Computed values

DFT (r2SCAN) gives BaMgScF7 [Amm2] a static k value of 11.4. r2SCAN+rVV10 gives HgAsO$_3$ [P-31m] a static k value of 11.3. DFT (r2SCAN) predicts that GaPO$_4$ [I-4] has a static k value of 4.4. As measured, GaPO4 (alpha-quartz type, P3121) has a static permittivity of 5.8 (single crystal, in the basal plane, 298 K, clamped). DFT (r2SCAN) gives Na$_2$ZnSiS$_4$ [I-4] a static k value of 8.4. DFT (r2SCAN) gives TaBO4 [I41/amd] a static k value of 14.3. r2SCAN+rVV10 predicts that SnICl [P2$_1$/c] has a static k value of 21.2. r2SCAN+rVV10 gives elpasolite K$_2$NaAlF$_6$ a static k value of 5.8. DFT (r2SCAN) gives Bi$_2$Si$_3$O$_6$(BO$_3$)$_2$ [I2$_1$3] a static k value of 8.8.